HSE06 run on mariinskite (beryllium chromite) finished: volume = 9.0 Å³ per atom
r2SCAN run on ScNi3(01-12) surface (space group R-3m, #166) finished: surface energy = 2.11 J/m²
r2SCAN+rVV10 run on NaMg3AlTe5 (space group P2_13, #198) finished: magnetic moment = 0.00 μB per atom
r2SCAN run on Mg6Ti9N16 (space group R-3m, #166) finished: density = 4.27 g/cm³, energy above competing phases = 38 meV/atom, cohesive energy = 5.72 eV/atom
RPBE run on Ir3Pt19Cu2Si12(113) surface (space group P-42m, #111) finished: adsorption energy of C by RPBE = 3.07 eV
r2SCAN run on Mn2C(011) surface (space group Pnnm, #58) finished: work function = 3.55 eV
HSE06 run on PdGaGeIrTe2 (space group P2_1/c, #14) finished: calculated band gap = 0.62 eV
PBEsol run on Sc5InN5 (space group P4/mmm, #123) finished: shear modulus = 84 GPa, Young's modulus = 208 GPa